Simulation summary

1. cubic NbRuCo₄ (F4̄3m, cubic): PBEsol electronic density of states near the Fermi level (within about 0.2 eV) 1.305 states/eV per atom, spin polarisation of the electronic states near the Fermi level -42.53 %, max. atomic spin moment m_s 1.416 μ_B
2. tetragonal Sr₄ZnO₅ (I4/m, tetragonal): WC calculated energy gap 2.6 eV
3. rhombohedral Zn₃Al₂Se₆ (R3, rhombohedral): r2SCAN E_form -0.9 eV per atom
4. orthorhombic FeNi₇B₄ (Cmm2, orthorhombic): HSE06 electronic density of states near the Fermi level (within about 0.4 eV) 0.238 states/eV per atom, spin polarisation of the electronic states near the Fermi level -11.48 %, max. atomic spin moment m_s 3.031 μ_B